Task: estimate the RPBE ΔSCF on r²SCAN+rVV10 geometries result for a C atom (in C2H5; bonded to 2 H and C, and to 3 Cu of the surface) of reacted ZnEt2 (split into C2H5Zn (on Cu) and C2H5 (on Cu)) on pristine copper (111) substrate (adsorption density 0.67 nm⁻²) (remark: not checked against measurements; other products may be lower).
Answer: core-level C 1s binding-energy shift (relative to C bonded to 2 H, C and Zn in gaseous ZnEt2, after adding the adsorbate-free surface's work function) -1.06 eV